According to PET-MAD (a learned potential), O hopping along Ge(for Si³⁺)-CH2(for O)-Ge(for Si⁴⁺) at a Si(001)/SiO2 interface, model A (across 1: Si-O-Si 118°) at +3.0% strain has a formation energy relative to the atom in crystalline Si of 1.61 eV and a migration barrier of 1.77 eV. At the LDA (SIESTA, on a learned potential's structure, single-ζ) level, a Σ5(310) boundary in copper containing a roomy-site vacancy and oxygen in interstice 1 shows a specific resistance of 0.918 fΩ m². According to HSE, Pb hopping along Si⁰-Sn(for Si²⁺)-O at a rough Si(001)/SiO2 interface (entry 7: Si-Si 2.40 Å, Si-O-Si 132°) at +3.0% strain has a formation energy relative to the atom in crystalline Si of 0.874 eV and an energy change in the hop of -0.945 eV. According to PET-MAD (a learned potential), Si migration along the Si⁰-Si³⁺-O path at the Si(110)/SiO<sub>2</sub> interface (model A, entry 8, Si-Si bond length 2.34 Å, Si-O-Si bond angle 134°) has an energy change in the hop of -0.418 eV and a migration barrier of 0.35 eV. At the PET-MAD (a learned potential) level, Ge hopping along Si⁴⁺-O-Si⁴⁺ in amorphous SiO2 with an oxygen vacancy (across 47: Si-O-Si 167°) at +4.0% strain shows a formation energy relative to the atom in crystalline Si of 2.70 eV and an energy change in the hop of -0.215 eV. According to r²SCAN, B substituting for Si in plane 5 (site 1, 4 Si neighbors) at the a-Ti<sub>0.50</sub>Si<sub>0.50</sub>/Si interface, sample 10 has a volume added by the dopant of -11.6 Å³, an energy left once the dopant is taken out of 0.0015 eV and a volume change left once the dopant is taken out, in size of 0.24 Å³. At the CCSD(T) (PySCF, basis: jun-cc-pV(T+d)Z, threshold: 0.0001) level, the insertion of Ga(CH<sub>3</sub>) into the H<sub>3</sub>CH<sub>2</sub>Si–PH<sub>2</sub> bond shows a binding energy of the complex of 12.16 kJ/mol and a reaction energy of -89.93 kJ/mol. According to HSE06 (VASP, on relaxed structures), B jump via O–Si⁴⁺–O in a-SiO<sub>2</sub> (model B, strain ε = +8.0%, site 30, θ(Si–O–Si) = 128°, 138°) has an energy change in the hop of -4.60 eV and a migration barrier of 0.454 eV. At the PET-MAD (a learned potential) level, O/Ti/Rh/Ti(0001) shows a O adsorption energy at 1/4 ML of -7.17 eV, a O adsorption energy from 1/4 to 1/2 ML of -7.06 eV, a O adsorption energy from 1/2 to 1 ML of -6.40 eV and a upright O vibration at 1/4 ML of 460 cm⁻¹. At the a tunnelling model on r²SCAN (our DFT code, unrelaxed, k points: 4) level, As for Si in plane 1 (site 1, with 2 Ge and 2 Si as neighbours) at a contact of amorphous Ti0.50(Si,Ge)0.50 on Si0.5Ge0.5, sample 12 shows a log10 of the contact resistivity in Ω cm² of -9.25. At the LDA (SIESTA, on a learned potential's structure, single-ζ) level, the C-decorated Cu Σ5(310) grain boundary (one C in void 1, one substituting for Cu at the roomy site, 2-fold cell) shows a specific resistance of 0.64 fΩ m². According to PET-MAD (a learned potential), Ge hopping along Ge(for Si³⁺)-O-Hf(for Si⁴⁺) at a Si(110)/SiO2 interface, model A (across 1: Si-O-Si 125°) at -0.1% strain has a formation energy relative to the atom in crystalline Si of 3.24 eV and an energy change in the hop of -1.16 eV. At the r²SCAN (our DFT code, on a learned potential's structure) level, the W Σ5(310) GB (2× cell) with Cl_i (site 1) + S_W (loose site) shows a specific resistance of 1.889 fΩ m². At the r²SCAN (VASP) level, O<sub>2</sub> on Ru(0001) covered by a single atomic layer of Pt (no coadsorbates) shows a O2 dissociation barrier of 0.65 eV, a O2 dissociative adsorption energy of -0.813 eV and a work function before O2 arrives of 5.47 eV. According to PET-MAD (a learned potential, unrelaxed), In_Si in the film at the a-Ti<sub>0.50</sub>(Si,Ge)0.50/Si<sub>0.5</sub>Ge<sub>0.5</sub> interface (sample 11, site 1, coordination: 2 Ge, 2 Si) has a segregation energy from the bulk of -0.228 eV. At the kinetic Monte Carlo on PET-MAD (a learned potential) level, O/Pt(1 ML)/Ir(111) (100 L O<sub>2</sub> dosed at 300 K) shows an oxygen coverage of 0.50 ML. According to PET-OMATPES (a learned potential), a Σ19(331) grain boundary in Co, second form, with S in hole 1 and B in hole 2 has a segregation energy per defect of -2.00 eV, a boundary energy of -0.747 J/m² and an excess volume of 0.688 Å. At the CCSD(T) at the basis limit level, a single molecule of H<sub>3</sub>Si-OH shows a Si-O bond energy of 5.320 eV, a reaction energy with an F atom of -1.211 eV and a reaction energy with a CF radical of -2.237 eV. At the RPA (GPAW) level, oxygen adsorbed on Ni(111) shows a O adsorption energy at 1/4 ML of -1.78 eV and a O adsorption energy from 1/4 to 1/2 ML of -0.892 eV. According to r²SCAN (our DFT code, unrelaxed), an atom of boron inserted among 3 Ti and 5 Ge neighbours in a void of the amorphous Ti<sub>0.50</sub>Ge<sub>0.50</sub> contact film on Ge (sample no. 2, site no. 1) has a segregation energy from the bulk of -0.623 eV and a shift of the electron barrier of -0.0944 eV. At the r²SCAN (VASP, unrelaxed) level, Al substituting for Si in plane 5 (site 3, 4 Si neighbors) at the a-Ti<sub>0.50</sub>Si<sub>0.50</sub>/Si interface, wide sample 3 shows a segregation energy from the bulk of -0.71 eV and a shift of the electron barrier of 0.407 eV. According to a tunnelling model on r²SCAN (VASP, relaxed), the Se-doped a-Ni<sub>0.50</sub>Si<sub>0.50</sub>/Si contact (sample 3, dopant on Si site 10 in the film, coordination 7 Ni + 2 Si) has a log10 of the contact resistivity in Ω cm² of -8.88. At the PET-MAD (a learned potential) level, oxygen adsorbed on Mo(110) after dosing 1000 L O<sub>2</sub> at 250 K shows an adsorption energy of the last O atoms of -4.18 eV and a mean O adsorption energy of -4.70 eV. According to r²SCAN, a substitutional indium impurity at the amorphous-Hf<sub>0.50</sub>Si<sub>0.50</sub>-on-Si contact (sample 3, atomic plane 2, Si site 2, first shell of 1 Hf and 4 Si) has a volume added by the dopant of 7.94 Å³, an energy left once the dopant is taken out of -8e-05 eV and a volume change left once the dopant is taken out, in size of 0.56 Å³. According to PET-MAD (a learned potential), oxygen adsorbed on Ta(110) strained by +2% has a O adsorption energy at 1/4 ML of -6.49 eV, a O adsorption energy from 1/4 to 1/2 ML of -6.00 eV, a O adsorption energy from 1/2 to 1 ML of -5.08 eV and a upright O vibration at 1/4 ML of 504 cm⁻¹. At the PET-MAD (a learned potential) level, a Σ5(310) GB in Cu with S substituted at the expanded site and the compressed site left vacant shows a segregation energy per defect of -1.12 eV, a boundary energy of 0.115 J/m² and an excess volume of 0.938 Å. At the PET-MAD (a learned potential) level, the Si¹⁺→O→Sn jump of As (Sn replacing Si⁴⁺) in SiO<sub>2</sub>/Si(110) interface structure A (crossing no. 34, θ(Si–O–Si) = 164°) strained by +0.7% shows a formation energy relative to the atom in crystalline Si of 3.25 eV and an energy change in the hop of -0.797 eV. At the PET-MAD (a learned potential) level, C migration along the NH–Si⁴⁺–NH path (each NH replacing O) at the Si(001)/SiO<sub>2</sub> interface under -2.5% strain (model A, around site 4, Si–O–Si angles of 126° and 162°) shows an energy change in the hop of -0.306 eV and a migration barrier of 3.48 eV. At the PET-MAD (a learned potential) level, the O-Si(IV)-O pathway for oxygen transport in amorphous SiO<sub>2</sub> (structure A, around site 1, 119° and 138° Si-O-Si linkages) shows an energy change in the hop of 0.140 eV and a migration barrier of 1.99 eV. According to PET-MAD (a learned potential), a (10-11) grain boundary in Ru with C in hole 1 and S in hole 2 has a segregation energy per defect of -0.353 eV, a boundary energy of -0.46 J/m² and an excess volume of 1.97 Å. At the r²SCAN (VASP, relaxed) level, the amorphous Ti<sub>0.33</sub>(Si,Ge)0.67 contact to Si<sub>0.5</sub>Ge<sub>0.5</sub> with Ge replaced by Ga at film site 4 (neighbouring atoms 3 Ti, 2 Ge and 2 Si, sample 3) shows a segregation energy from the bulk of -0.675 eV, a shift of the electron barrier of 0.0943 eV and a volume added by the dopant of 3.04 Å³. According to r²SCAN, a Σ5(210) grain boundary in cobalt with hydrogen occupying interstices 2 and 3 and phosphorus replacing the host atom at the tight site has a segregation energy per defect of -0.603 eV, a boundary energy of -0.672 J/m², an excess volume of 0.901 Å and a specific resistance of 1.390 fΩ m².